Calculated properties

Calculations on an In atom (bonded to 5 O; to 6 O without the defect; 2.43 Å from the defect) at an O vacancy (charge +2; the missing O was bonded to 3 In and 1 Ga; nearest metals In at 2.0 Å, Ga at 2.2 Å, In at 2.4 Å, In at 2.8 Å and Zn at 3.5 Å) in underdense amorphous InGaZnO$_{4}$ of density 4.75 g/cm³ with LAK on r2SCAN geometries (remark: such values missed their lab check, which had only other elements; a learned potential made the glass; the sign means little, as η is near 1) yield a ¹¹⁵In quadrupole coupling C_Q (eQV_zz/h) of 105 MHz.